{"compound": "HfO4Sn", "space_group": "P-4m2, tetragonal", "system": "under an applied pressure of 20 GPa", "method": "DFT (PBE)", "lattice parameter along the a axis [Å]": 3.505, "lattice parameter c [Å]": 5.147, "density [g/cm³]": 9.484, "mean nearest-neighbour (NN) spacing [Å]": 2.022, "average nearest-neighbor distance at the 4-coordinate Sn site [Å]": 2.026}
{"compound": "Sr2ZrSnO6", "space_group": "P4/m", "method": "DFT (PBEsol)", "lattice parameter along the a axis [Å]": 5.710, "lattice parameter c [Å]": 4.157, "density [g/cm³]": 5.896, "mean nearest-neighbour (NN) spacing [Å]": 2.173, "shortest bond length from Sn to its first coordination sphere [Å]": 2.052, "longest center-to-vertex distance in the Sn coordination polyhedron [Å]": 2.079}
{"compound": "GeO4Sn3", "space_group": "C2/m, monoclinic", "method": "rev-vdW-DF2", "lattice parameter along the a axis [Å]": 24.18, "b-axis lattice constant [Å]": 4.518, "lattice parameter c [Å]": 5.231, "density [g/cm³]": 5.842, "mean nearest-neighbour (NN) spacing [Å]": 2.078, "interaxial angle β in the conventional cell [°]": 101.4}
{"compound": "CoNi4Si10", "space_group": "R-3m", "system": "at 6 GPa", "method": "DFT (PBEsol)", "lattice parameter along the a axis [Å]": 3.750, "lattice parameter c [Å]": 45.93, "density [g/cm³]": 5.116, "mean nearest-neighbour (NN) spacing [Å]": 2.278, "shortest bond length from Si to its first coordination sphere [Å]": 2.240, "longest center-to-vertex distance in the Si coordination polyhedron [Å]": 2.645}
{"compound": "SrPbRu2O6", "space_group": "Pmn21", "method": "DFT (PBE)", "lattice parameter along the a axis [Å]": 7.924, "b-axis lattice constant [Å]": 5.608, "lattice parameter c [Å]": 5.639, "density [g/cm³]": 7.859, "mean nearest-neighbour (NN) spacing [Å]": 2.111}
{"compound": "SeTeW", "space_group": "P63mc, hexagonal", "method": "PBE+D3(BJ)", "lattice parameter along the a axis [Å]": 3.387, "lattice parameter c [Å]": 13.24, "density [g/cm³]": 9.858, "mean nearest-neighbour (NN) spacing [Å]": 2.603, "shortest bond length from Te to its first coordination sphere [Å]": 2.717, "longest center-to-vertex distance in the Te coordination polyhedron [Å]": 2.717}
{"compound": "Mg3SSe7Zn5", "space_group": "Pm, monoclinic", "system": "under biaxial strain of +1.5% in the (010) plane", "method": "DFT (PBE)", "lattice parameter along the a axis [Å]": 8.327, "b-axis lattice constant [Å]": 4.053, "lattice parameter c [Å]": 12.47, "density [g/cm³]": 4.119, "mean nearest-neighbour (NN) spacing [Å]": 2.490, "shortest bond length from Se to its first coordination sphere [Å]": 2.491}
{"compound": "Sb4Al2P3As3", "space_group": "P3m1", "method": "PBE+D3(BJ)", "lattice parameter along the a axis [Å]": 3.871, "lattice parameter c [Å]": 25.49, "density [g/cm³]": 4.311, "mean nearest-neighbour (NN) spacing [Å]": 2.534, "shortest bond length from Sb to its first coordination sphere [Å]": 2.617, "longest center-to-vertex distance in the Sb coordination polyhedron [Å]": 2.701}
{"compound": "C6Si5Sn", "space_group": "P3m1, trigonal", "system": "+3% axial strain in the [11-20] direction", "method": "DFT-LDA", "lattice parameter along the a axis [Å]": 3.151, "lattice parameter c [Å]": 15.47, "density [g/cm³]": 4.061, "mean nearest-neighbour (NN) spacing [Å]": 1.892, "shortest bond length from Si to its first coordination sphere [Å]": 1.845, "longest center-to-vertex distance in the Si coordination polyhedron [Å]": 1.945}
{"compound": "Hg2SeTe2Zn", "space_group": "Imm2, orthorhombic", "method": "DFT (PBEsol)", "lattice parameter along the a axis [Å]": 4.385, "b-axis lattice constant [Å]": 4.419, "lattice parameter c [Å]": 18.71, "density [g/cm³]": 7.334, "mean nearest-neighbour (NN) spacing [Å]": 2.655}
{"compound": "As2BaNi2", "space_group": "I4/mmm, tetragonal", "system": "under an applied pressure of 20 GPa", "method": "DFT (PBEsol)", "lattice parameter along the a axis [Å]": 4.038, "lattice parameter c [Å]": 9.646, "density [g/cm³]": 8.542, "mean nearest-neighbour (NN) spacing [Å]": 2.467}
{"compound": "Si8TaTi6Zr", "space_group": "Pmm2, orthorhombic", "system": "under an applied pressure of 12 GPa", "method": "DFT (r2SCAN)", "lattice parameter along the a axis [Å]": 3.589, "b-axis lattice constant [Å]": 7.528, "lattice parameter c [Å]": 8.252, "density [g/cm³]": 5.839, "mean nearest-neighbour (NN) spacing [Å]": 2.591, "shortest bond length from Ti to its first coordination sphere [Å]": 2.550}
{"compound": "LiNaNbO2", "space_group": "P3m1, trigonal", "system": "under an applied pressure of 10 GPa", "method": "DFT (PBE)", "lattice parameter along the a axis [Å]": 2.865, "lattice parameter c [Å]": 8.002, "density [g/cm³]": 4.520, "mean nearest-neighbour (NN) spacing [Å]": 2.072, "shortest bond length from O to its first coordination sphere [Å]": 1.901, "longest center-to-vertex distance in the O coordination polyhedron [Å]": 2.248}
{"compound": "Hf2MoSi4Ti", "space_group": "Pmmm, orthorhombic", "method": "DFT (r2SCAN)", "lattice parameter along the a axis [Å]": 3.666, "b-axis lattice constant [Å]": 4.588, "lattice parameter c [Å]": 7.524, "density [g/cm³]": 8.047, "mean nearest-neighbour (NN) spacing [Å]": 2.594, "shortest bond length from Mo to its first coordination sphere [Å]": 2.571}
{"compound": "Al8Mn4Zr", "space_group": "I4/mmm, tetragonal", "system": "under an applied pressure of 2 GPa", "method": "DFT (r2SCAN)", "lattice parameter along the a axis [Å]": 8.603, "lattice parameter c [Å]": 4.820, "density [g/cm³]": 4.904, "mean nearest-neighbour (NN) spacing [Å]": 2.528, "shortest bond length from Zr to its first coordination sphere [Å]": 2.937, "longest center-to-vertex distance in the Zr coordination polyhedron [Å]": 3.272}
{"compound": "NiPt", "space_group": "Imm2, orthorhombic", "method": "DFT (PBEsol)", "lattice parameter along the a axis [Å]": 3.721, "b-axis lattice constant [Å]": 3.769, "lattice parameter c [Å]": 14.68, "density [g/cm³]": 16.38, "mean nearest-neighbour (NN) spacing [Å]": 2.567}